Calculated properties

hexagonal gallium monophosphide (P63mc), cleavage on the (10-10) plane, B4 structure, cut through a 2.22 Å interplanar gap, each side ending in Ga and P atoms | DFT-r2SCAN | cohesive stress at a rigid separation of 1.05 Å: 13.9 GPa | cohesive stress at a rigid separation of 1.4 Å: 8.91 GPa | cohesive stress at a rigid separation of 1.9 Å: 3.98 GPa | cohesive stress at a rigid separation of 2.6 Å: 1.27 GPa | cohesive stress at a rigid separation of 3.6 Å: 0.27 GPa
HfC (Fm-3m), cleavage on the (110) plane, cut between atomic planes 1.64 Å apart, with Hf and C outermost on both sides | DFT-r2SCAN | cohesive stress at a rigid separation of 1.4 Å: 31.8 GPa | cohesive stress at a rigid separation of 1.9 Å: 19.1 GPa | cohesive stress at a rigid separation of 2.6 Å: 8.41 GPa | cohesive stress at a rigid separation of 3.6 Å: 2.48 GPa